First-principles data

[PBEsol] pristine W(110), band of the in-plane vibration of H bonded to three W (the lower in wavenumber of 2 such; 2 modes per cell) at the reacting site after the step aniline → NHPh* + H* (aniline dissociates at a bond to H), 1.1 nm² surface cell (remark: not checked against measurements; the product may have lower forms): infrared intensity (per cell, field normal to the surface) = 0.0 km/mol
[rev-vdW-DF2] pristine Ru(0001), band of the antisymmetric N-C stretch of CH3 bonded to N (mixed with the rock of CH3 bonded to N; one mode per cell) at the reacting site after the step SiMe3* → SiMe2* + Me* (earlier: SiMe3(NMe2) dissociates at its bond to NMe2), 1.0 nm² surface cell (remark: not checked against measurements; the product may have lower forms): infrared intensity (per cell, field normal to the surface) = 0.0 km/mol